{"compound": "M'-type YTaO4", "system": "Sr substituting for Y (Sr(Y)), 1 in 4", "method": "AM05", "remark": "doubtful: the moment doesn't fit the electron count, so bands are partly filled on this k-mesh", "net spin magnetisation per cell [μB]": 0.669, "maximum atom-resolved spin moment [μB]": 0.066}
{"compound": "D024 TiPt3", "system": "Pd substituting for Pt (Pd(Pt)) (site 1 of 2), 1 in 24", "method": "GAM", "remark": "doubtful: it includes the strain energy of another functional's geometry", "substitution energy [eV]": 0.22}